{"compound": "SiH2I2 adsorbed on fluorinated bixbyite In2O3(111), with 3.4 bridging F per nm²", "system": "coverage 0.56 per nm², intact", "method": "r²SCAN+rVV10", "remark": "not checked against measurements; partly dissociated, with a bond stretched by over 18%; at best metastable, as a reacted form is lower in r2SCAN+rVV10; a bond of the surface opens", "Ead (negative values indicate attraction to the surface) [eV]": -1.91}
{"compound": "CoH(PF3)4 adsorbed on the H-precovered (10.2 nm⁻²), Co/Si-terminated CoSi(100) surface", "system": "surface cell area 1.56 nm²", "method": "RPBE//rev-vdW-DF2", "remark": "the same calculation in rev-vdW-DF2 missed its lab check on clean surfaces", "adsorption energy, with more negative values meaning stronger binding [eV]": 0.27, "ΔΔE_ads vs. clean surface (positive = weaker binding) [eV]": -0.31}
{"compound": "SiClF3 adsorbed on the Co/Si termination of CoSi2(110)", "method": "optB88-vdW//rev-vdW-DF2", "remark": "the same calculation in rev-vdW-DF2 missed its lab check", "adsorption energy, with more negative values meaning stronger binding [eV]": -0.37, "formation energy w.r.t. HF(g) + SiH4(g) + HCl(g) + H2(g) [eV]": -5.19}
{"compound": "SiMe3(NMe2) adsorbed on AlN(10-10), with one F on each top Al and one H on each top N", "system": "molecularly adsorbed at 1.08 per nm²", "method": "rev-vdW-DF2//r²SCAN+rVV10", "remark": "not checked against measurements", "Ead (negative values indicate attraction to the surface) [eV]": -0.52}
{"compound": "AlH2(N(CH3)2) adsorbed on Al/Cu-terminated θ-CuAl2(101)", "method": "RPBE//rev-vdW-DF2", "remark": "the same calculation in rev-vdW-DF2 missed its lab check", "adsorption energy, with more negative values meaning stronger binding [eV]": -1.04, "formation energy relative to Al(s), CH4(g), NH3(g) and H2(g) [eV]": 1.72}
{"compound": "IrCl3 adsorbed on Ir(111) precovered with 7.8 Cl per nm²", "system": "1.03 nm² cell", "method": "RPBE//rev-vdW-DF2", "remark": "the same calculation in rev-vdW-DF2 missed its lab check on clean surfaces; the layer rearranges into a higher form than its reference, and a lower one may exist; an adsorbed state may be short-lived; the search may have missed a lower arrangement of the layer", "adsorption energy, with more negative values meaning stronger binding [eV]": 0.07}
{"compound": "Si(OEt)4 adsorbed on a free monolayer of WSe2", "system": "coverage 0.66 per nm², intact", "method": "r²SCAN+rVV10", "remark": "not checked against measurements", "Ead (negative values indicate attraction to the surface) [eV]": -0.71}
{"compound": "Sc(MeCp)3 adsorbed on Al/Sc-terminated Al3Sc(111) precovered with 15.3 Al per nm²", "system": "surface cell area 2.03 nm²", "method": "optB88-vdW//rev-vdW-DF2", "remark": "the same calculation in rev-vdW-DF2 missed its lab check on clean surfaces; the surface itself rearranges", "adsorption energy, with more negative values meaning stronger binding [eV]": -1.69, "ΔΔE_ads vs. clean surface (positive = weaker binding) [eV]": 0.02}
{"compound": "MgCp2 adsorbed on bare In0.5Ga0.5As(110)", "system": "molecularly adsorbed at 0.69 per nm²", "method": "HSE06-D3//r²SCAN+rVV10", "remark": "the same calculation in r2SCAN+rVV10 missed its lab check; partly dissociated, with a bond stretched by over 18%; the alloy is an ordered stand-in", "Ead (negative values indicate attraction to the surface) [eV]": -1.34}
{"compound": "MoCl4 adsorbed on Si-terminated tetragonal MoSi2(112) precovered with 16.9 Si per nm²", "system": "1.24 nm² cell", "method": "optB88-vdW//rev-vdW-DF2", "remark": "the same calculation in rev-vdW-DF2 missed its lab check on clean surfaces; the surface itself rearranges; the layer rearranges into a lower form than its reference; the layer has a lower arrangement that the search missed", "adsorption energy, with more negative values meaning stronger binding [eV]": -2.91}
{"compound": "EtOH adsorbed on α-cristobalite SiO2(101) with 4.9 NH2 per nm²", "system": "coverage 0.61 per nm², intact", "method": "r²SCAN+rVV10", "remark": "not checked against measurements; the surface is metastable, as it has a lower form", "Ead (negative values indicate attraction to the surface) [eV]": -0.67}
{"compound": "Si2Cl6 adsorbed on Si-terminated PtSi(011) (axes b < a < c) precovered with 3.8 CH2CHCH2 per nm²", "system": "surface cell area 1.58 nm²", "method": "optB88-vdW//rev-vdW-DF2", "remark": "the same calculation in rev-vdW-DF2 missed its lab check on clean surfaces", "adsorption energy, with more negative values meaning stronger binding [eV]": -0.86, "ΔΔE_ads vs. clean surface (positive = weaker binding) [eV]": -0.19}
{"compound": "CO adsorbed on the Si-terminated NbSi2(10-12) surface pre-covered by 11.7 O nm⁻²", "system": "surface cell area 1.53 nm²", "method": "r²SCAN+rVV10//rev-vdW-DF2", "remark": "the same calculation in rev-vdW-DF2 missed its lab check on clean surfaces; the surface itself rearranges; the layer rearranges into a higher form than its reference, and a lower one may exist; the layer has a lower arrangement that the search missed; may include a further rebuilding of the surface", "adsorption energy, with more negative values meaning stronger binding [eV]": -1.48, "ΔΔE_ads vs. clean surface (positive = weaker binding) [eV]": -0.02}
{"compound": "atomic N adsorbed on 4H-SiC(000-1), with one H on each top C atom", "system": "coverage 1.02 per nm²", "method": "RPBE-D3//r²SCAN+rVV10", "remark": "not checked against measurements; a bond of the surface opens", "Ead (negative values indicate attraction to the surface) [eV]": -2.08, "ΔE_ads relative to ½ N2(g) [eV]": 2.98}
{"compound": "SiH2Cl2 adsorbed on the Br-precovered (6.4 nm⁻²), Si-terminated (112) surface of tetragonal WSi2", "system": "surface cell area 1.24 nm²", "method": "RPBE//rev-vdW-DF2", "remark": "the same calculation in rev-vdW-DF2 missed its lab check on clean surfaces; the surface itself rearranges; an adsorbed state may be short-lived; the layer has a lower arrangement that the search missed", "adsorption energy, with more negative values meaning stronger binding [eV]": 0.26, "ΔΔE_ads vs. clean surface (positive = weaker binding) [eV]": 0.08}
{"compound": "NH3 adsorbed on Rh(111) precovered with 2.5 Me-amd per nm²", "system": "1.57 nm² cell, Me-amd: N,N'-dimethylacetamidinate", "method": "r²SCAN+rVV10//rev-vdW-DF2", "remark": "the same calculation in rev-vdW-DF2 missed its lab check on clean surfaces; the slab's lower magnetic state isn't used", "adsorption energy, with more negative values meaning stronger binding [eV]": -0.98}
{"compound": "trisilylamine adsorbed on hydroxylated wurtzite ZnO(0001), with 5.6 bridging OH per nm²", "system": "molecularly adsorbed at 0.92 per nm²", "method": "HSE06-D3//r²SCAN+rVV10", "remark": "not checked against measurements; the slab has an unscreened polarization field; at best metastable, as a reacted form is lower in r2SCAN+rVV10; a bond of the surface opens", "Ead (negative values indicate attraction to the surface) [eV]": -1.93}
{"compound": "acetylacetone (enol) adsorbed on amorphous Ta2O5 with 4.7 OH per nm²", "system": "coverage 0.79 per nm², intact", "method": "ωB97M-V//r²SCAN+rVV10", "remark": "not checked against measurements; one small patch, and a learned potential made the glass; the surface is metastable, as it has a lower form", "Ead (negative values indicate attraction to the surface) [eV]": -1.45}
{"compound": "H2O on Mo(321) with preadsorbed ethylbenzene (1.2 molecules/nm²)", "system": "1.67 nm² cell, PhEt: ethylbenzene", "method": "RPBE//rev-vdW-DF2", "remark": "the same calculation in rev-vdW-DF2 missed its lab check on clean surfaces", "adsorption energy, with more negative values meaning stronger binding [eV]": -0.36}
{"compound": "SiH3CH3/NiSi2(111) (Si termination, PF3 precoverage 1.7 nm⁻²)", "system": "surface cell area 1.15 nm²", "method": "RPBE//rev-vdW-DF2", "remark": "the same calculation in rev-vdW-DF2 missed its lab check on clean surfaces", "adsorption energy, with more negative values meaning stronger binding [eV]": 0.14, "ΔΔE_ads vs. clean surface (positive = weaker binding) [eV]": 0.00}
{"compound": "SiF3N(CH3)2 adsorbed on Si-terminated ZrSi2(021) (axes c < a < b)", "method": "rev-vdW-DF2", "remark": "this method missed its lab check", "adsorption energy, with more negative values meaning stronger binding [eV]": -0.50, "formation energy with respect to gaseous CH4, NH3, SiH4, HF and H2 [eV]": -3.08}
{"compound": "Ni(CO)4 adsorbed on the CO-precovered (6.9 nm⁻²), Ni/Si-terminated NiSi(111) surface", "system": "surface cell area 1.16 nm²", "method": "RPBE//rev-vdW-DF2", "remark": "the same calculation in rev-vdW-DF2 missed its lab check on clean surfaces; the surface itself rearranges", "adsorption energy, with more negative values meaning stronger binding [eV]": 0.40}
{"compound": "Ru(EtCp)2 adsorbed on hydroxylated monoclinic HfO2(-111), with 2.3 terminal OH, 2.3 bridging OH and 2.3 H2O per nm²", "system": "coverage 0.76 per nm², intact", "method": "ωB97M-V//r²SCAN+rVV10", "remark": "not checked against measurements", "Ead (negative values indicate attraction to the surface) [eV]": -1.00}
{"compound": "GaN(10-10) with one OH on each top Ga and one H on each top N, with adsorbed BCl3", "system": "molecularly adsorbed at 1.01 per nm²", "method": "HSE06-D3//r²SCAN+rVV10", "remark": "not checked against measurements; at best metastable, as a reacted form is lower in r2SCAN+rVV10; a bond of the surface opens", "Ead (negative values indicate attraction to the surface) [eV]": -1.78}